Simulation summary

## cubic perovskite TiSrO$_{3}$, Pd interstitial defect ($\mathrm{Pd_{i}}$)
hybrid DFT (HSE06) results
remark: this charge state isn't settled
nearest-neighbour Pd–O distance, charge state +4: 1.92 Å
nearest-neighbour Pd–O distance, charge state +2: 2.00 Å
nearest-neighbour Pd–O distance, charge state +1: 2.14 Å
nearest-neighbour Pd–O distance, charge state 0: 2.06 Å

## tetragonal TiBaO$_{3}$, Pd substituting for Ba ($\mathrm{Pd_{Ba}}$)
DD-RSH-CAM results
remark: the perfect host is probably unstable at 0 K
nearest-neighbour Pd–O distance, charge state +2: 1.86 Å
Pd off-site displacement, q = +2: 1.06 Å
nearest-neighbour Pd–O distance, charge state +1: 1.90 Å
Pd off-site displacement, q = +1: 1.37 Å
nearest-neighbour Pd–O distance, charge state 0: 2.01 Å
Pd off-site displacement, q = 0: 1.53 Å

## Al$_{5}$Y$_{3}$O$_{12}$ garnet, Pd substituting for Y ($\mathrm{Pd_{Y}}$)
DD-RSH-CAM results
nearest-neighbour Pd–O distance, charge state -1: 2.20 Å
Pd off-site displacement, q = -1: 0.45 Å
nearest-neighbour Pd–O distance, charge state -2: 2.19 Å
Pd off-site displacement, q = -2: 0.69 Å
nearest-neighbour Pd–O distance, charge state -3: 2.33 Å
Pd off-site displacement, q = -3: 0.58 Å

## Al$_{2}$MgO$_{4}$ spinel, Pd interstitial defect ($\mathrm{Pd_{i}}$)
DD-RSH-CAM results
nearest-neighbour Pd–O distance, charge state +3: 1.96 Å
nearest-neighbour Pd–O distance, charge state +2: 2.04 Å
nearest-neighbour Pd–O distance, charge state +1: 1.88 Å
nearest-neighbour Pd–O distance, charge state 0: 1.90 Å
nearest-neighbour Pd–O distance, charge state -2: 2.22 Å